[PBEsol ΔSCF on r2SCAN+rVV10 geometries] bare Ru(0001), surface Ru atom (bonded to H and 9 Ru; level with the adsorbate-free surface's top heavy atom) beside intact adsorbed (3-aminopropyl)triethoxysilane, coverage 0.63 per nm² (remark: its lab check passed, but had no case like this): BE(Ru 3d5/2) relative to the Fermi edge with single-line experimental calibration = 279.69 eV, Ru 3d5/2 BE shift from the substrate signal = -0.30 eV
[r2SCAN ΔSCF on r2SCAN+rVV10 geometries] bare Mo(110) surface, Ru atom (bonded to 5 C, and to 4 Mo of the surface) of intact adsorbed (benzene)(1,3-cyclohexadiene)ruthenium, coverage 0.89 per nm² (remark: its lab check passed, but had no case like this; partly dissociated, with a bond stretched by over 18%; its calibration, in a metal, may not carry over; less sure for a transition metal in a compound): BE(Ru 3d5/2) relative to the Fermi edge with single-line experimental calibration = 279.61 eV